First-principles data

crystal & symmetry & system & functional & remark & result \\
\hline
2H-MoSe2 & P63/mmc & Fe substituting for Mo, 1 in 8 & PBE+D3(BJ) & - & substitution energy 2.26 eV \\
ordered Sc$_{0.5}$Al$_{0.5}$N & R3m & - & SCAN & - & theoretical widest gap near the Fermi level 3.391 eV; theoretical gap between filled and empty levels 3.391 eV \\
VTaTe$_{5}$Se$_{3}$ & P1 & - & TPSS & doubtful: it includes the strain energy of another functional's geometry & energy of mixing from TaVTe8 and TaVSe8 in the P422 structure -6.693 meV/atom \\
AlInSe$_{3}$ & R32 & - & MACE-MPA-0 (machine-learned potential) & - & bulk modulus 61 GPa \\
WTi$_{2}$Si$_{6}$ & C222 & Zr on the Ti site, 1-in-8 replacement & PBEsol & - & substitution energy 0.41 eV \\
NbTiCN & I$\bar{4}$m2 & - & PET-MAD-S 1.6 (machine-learned potential) & - & bulk modulus 253 GPa \\
ordered Cd$_{0.5}$Hg$_{0.5}$S & Pca2$_{1}$ & (100) surface, d$_{slab}$ = 7.2 Å & PBEsol & - & electron affinity 4.56 eV \\
ordered FeSn$_{0.5}$Si$_{0.5}$ & P$\bar{6}$m2 & - & PET-OMat-S (machine-learned potential) & - & elastic constant C44 57.47 GPa; highest zone-centre vibration of the computed cell 420.4 cm⁻¹ \\
PbCl2-type BaI$_{2}$ & - & (001) surface, d$_{slab}$ = 21.1 Å & PBE+D3 & - & ionization energy 5.29 eV \\
ordered Hf$_{0.5}$Zr$_{0.5}$Se$_{2}$ & I$\bar{4}$m2 & neutral vacancy on the Zr sublattice, supercell size: 30 atoms, reference: pure elements & MACE-MPA-0 (machine-learned potential) & - & formation energy 5.29 eV \\
ordered Sn$_{0.5}$Si$_{0.5}$C & P3m1 & neutral antisite Sn on the Si sublattice (site 1 of 2), supercell size: 32 atoms, reference: pure elements & MACE-MPA-0+D3(BJ) (machine-learned potential) & - & formation energy 1.53 eV \\
NbCrO$_{4}$ & I$\bar{4}$m2 & (100) surface, d$_{slab}$ = 7.7 Å & HSE06 & doubtful: this k-mesh is coarse for a metal & ionization energy 6.86 eV \\
Si$_{3}$CGe$_{2}$ & Cm & neutral antisite Ge on the Si sublattice (next to 1 C), supercell size: 30 atoms, reference: pure elements & PBE & doubtful: it includes the strain energy of another functional's geometry & formation energy 0.43 eV \\
ordered ZnS$_{0.5}$Se$_{0.5}$ & P3m1 & - & PET-OMat-S+D3(BJ) (machine-learned potential) & - & formation energy -0.75 eV/atom \\
ordered K$_{0.6}$Na$_{0.4}$Cl & Immm & - & PBEsol & without LO-TO splitting & highest zone-center phonon frequency 203 cm-1 \\
Au3In2Ga4 & P-3m1 & (10-10) surface, 7.7 Å film & PBE & - & work function 4.18 eV \\
NiMg$_{3}$F$_{8}$ & P2/m & neutral vacancy on the F sublattice (site 1 of 4), supercell size: 24 atoms, reference: pure elements & PBEsol & - & formation energy 6.31 eV \\
SnHfS$_{2}$Se$_{2}$ & Pm & 2D slab, layer count 2 & rev-vdW-DF2 & - & cleavage energy 0.34 J/m2 \\
WGeSi & - & thin (100)-oriented layer, ~8 Å thick, outermost Ge replaced by Pd & PBEsol & - & theoretical band gap 0.00 eV \\
NiPtSi$_{2}$ & Pmn2$_{1}$ & (100) surface, d$_{slab}$ = 5.3 Å & PBEsol & doubtful: it includes the strain energy of another functional's geometry & surface energy 1.95 J/m2 \\
FeB-type TiSi & Pnma & neutral vacancy on the Ti sublattice, 32-atom host supercell & PBE & - & density of states within about 0.4 eV of the Fermi level 0.504 states/eV per atom \\
Ba$_{3}$K & P6$_{3}$/mmc & - & LDA & - & formation energy 0.11 eV/atom \\
GeHf3Sn2N8 & Pm & - & PET-OMat-S+D3(BJ) (machine-learned potential) & - & formation energy -0.76 eV/atom \\
AlB$_{2}$N$_{2}$P & Imm2 & neutral vacancy on the B sublattice (next to 4 N), supercell size: 30 atoms, reference: pure elements & revTPSS & doubtful: it includes the strain energy of another functional's geometry & formation energy -0.75 eV \\